{"compound": "non-crystalline In-Ga oxide of metal composition In:Ga = 1:5", "system": "O atom (neighbours Ga at 1.93 Å (which has 4 O), Ga at 2.17 Å (6 O), In at 2.21 Å (6 O), In at 2.22 Å (5 O)), pristine structure from quench run 2, 1 eV line broadening, absolute energy scale set by the measured peak of ZnO", "method": "LAK with a full core hole on r2SCAN geometries", "remark": "not checked against measurements; a learned potential made the glass", "O K-edge σ_abs at peak 1 of 3 [Mb]": 1.12, "O K-edge XAS intensity at the top of peak 2 of 3 (as a cross section) [Mb]": 0.79, "photoabsorption cross-section σ at the 3rd of 3 O K-edge peaks [Mb]": 0.35}
{"compound": "amorphous phase of In-Ga-Zn-O with 2:3:1 cation stoichiometry", "system": "mean spectrum of 8 random O atoms, pristine structure from quench run 6, 1 eV line broadening, absolute energy scale set by the measured peak of ZnO", "method": "r2SCAN with half a core hole", "remark": "not checked against measurements; a learned potential made the glass", "O K-edge σ_abs at peak 1 of 2 [Mb]": 1.07, "O K-edge XAS intensity at the top of peak 2 of 2 (as a cross section) [Mb]": 0.93}
{"compound": "non-crystalline Ga-Zn oxide of metal composition Ga:Zn = 5:1", "system": "O atom (neighbours Ga at 1.84 Å (which has 4 O), Ga at 1.95 Å (4 O), Ga at 2.09 Å (4 O); 1.99 Å from the defect) at an O vacancy (charge +2; the missing O was bonded to 3 Ga; nearest metals Ga at 1.7 Å, Ga at 2.4 Å, Ga at 2.7 Å, Ga at 2.9 Å and Ga at 3.2 Å), 1 eV broadening applied, energy calibrant: measured ZnO peak", "method": "r2SCAN with a full core hole", "remark": "not checked against measurements; a learned potential made the glass", "O K-edge σ_abs at peak 1 of 4 [Mb]": 1.23, "O K-edge XAS intensity at the top of peak 2 of 4 (as a cross section) [Mb]": 1.20, "photoabsorption cross-section σ at the 3rd of 4 O K-edge peaks [Mb]": 0.70, "O K-edge XAS peak cross-section (peak 4 of 4) [Mb]": 0.66}
{"compound": "non-crystalline In-Ga oxide of metal composition In:Ga = 2:1", "system": "O atom (neighbours Ga at 1.94 Å (which has 5 O), In at 2.13 Å (6 O), In at 2.23 Å (6 O), In at 2.27 Å (6 O)), pristine structure from quench run 3, 1 eV line broadening, absolute energy scale set by the measured peak of ZnO", "method": "r2SCAN with half a core hole", "remark": "not checked against measurements; a learned potential made the glass", "O K-edge σ_abs at peak 1 of 2 [Mb]": 1.32, "O K-edge XAS intensity at the top of peak 2 of 2 (as a cross section) [Mb]": 0.68}
{"compound": "amorphous InGaZnO4 of low density (5.24 g/cm³)", "system": "O atom (of a hydroxyl; neighbours Ga at 1.94 Å (which has 4 O), Zn at 2.11 Å (4 O), In at 2.24 Å (6 O); H at 0.974 Å; 0.97 Å from the defect) at interstitial H (charge +1; as a hydroxyl; nearest metals Ga at 2.3 Å, Zn at 2.6 Å, In at 2.6 Å, Zn at 3.1 Å and Zn at 3.4 Å), 1 eV broadening, energy scale calibrated to ZnO's measured peak", "method": "r2SCAN with a full core hole", "remark": "not checked against measurements; a learned potential made the glass", "O K-edge σ_abs at peak 1 of 2 [Mb]": 2.08, "O K-edge XAS intensity at the top of peak 2 of 2 (as a cross section) [Mb]": 0.67}
{"compound": "amorphous phase of In-Ga-Zn-O with 5:1:6 cation stoichiometry", "system": "O atom (of a hydroxyl; neighbours Zn at 1.98 Å (which has 4 O), Zn at 2.00 Å (4 O), In at 2.20 Å (5 O); H at 1.007 Å; 1.01 Å from the defect) at interstitial H (charge +1; as a hydroxyl; nearest metals Zn at 2.4 Å, Zn at 2.4 Å, In at 2.6 Å, Ga at 2.7 Å and In at 2.9 Å), 1 eV broadening applied, energy calibrant: measured ZnO peak", "method": "r2SCAN with half a core hole", "remark": "not checked against measurements; a learned potential made the glass", "O K-edge σ_abs at peak 1 of 2 [Mb]": 1.18, "O K-edge XAS intensity at the top of peak 2 of 2 (as a cross section) [Mb]": 1.33}
{"compound": "amorphous phase of In-Ga-Zn-O with 2:1:2 cation stoichiometry", "system": "O atom (neighbours Ga at 1.88 Å (which has 5 O), Zn at 2.04 Å (4 O), In at 2.18 Å (4 O), In at 2.25 Å (6 O); 2.43 Å from the defect) at an O vacancy (charge +2; the missing O was bonded to 2 In and 1 Zn; nearest metals In at 1.7 Å, In at 2.4 Å, Zn at 2.8 Å, Ga at 3.1 Å and Zn at 3.5 Å), 1 eV broadening applied, energy calibrant: measured ZnO peak", "method": "LAK with a full core hole on r2SCAN geometries", "remark": "not checked against measurements; a learned potential made the glass", "O K-edge σ_abs at peak 1 of 2 [Mb]": 1.15, "O K-edge XAS intensity at the top of peak 2 of 2 (as a cross section) [Mb]": 1.04}
{"compound": "non-crystalline In-Zn oxide of metal composition In:Zn = 1:5", "system": "O atom (neighbours Zn at 1.91 Å (which has 3 O), Zn at 1.93 Å (4 O), Zn at 2.02 Å (4 O), Zn at 2.03 Å (4 O)), pristine structure from quench run 4, 1 eV line broadening, absolute energy scale set by the measured peak of ZnO", "method": "r2SCAN with a full core hole", "remark": "not checked against measurements; a learned potential made the glass", "O K-edge σ_abs at peak 1 of 2 [Mb]": 0.89, "O K-edge XAS intensity at the top of peak 2 of 2 (as a cross section) [Mb]": 0.87}